According to DFT (PBEsol), EuGe2-type barium disilicide has a DOS near E$_F$ (about ±0.4 eV) of 0.346 states/eV per atom.